Computed values

* Al2PSb in R3m, germanium substituting for antimony (Ge_Sb), on 1 of 7 sublattice sites: PBEsol energy of substitution 0.39 eV
* HfSi4C5 in I-4, (100) surface, 10.6 Å film: r²SCAN ionisation energy 5.19 eV
* Zn2GeO4(110) in I-42d, film thickness 7.6 Å: PBEsol CBM depth below vacuum 5.25 eV
* Ga3NO3(0001) in P63/m, film thickness 7.8 Å: PBEsol CBM depth below vacuum 4.65 eV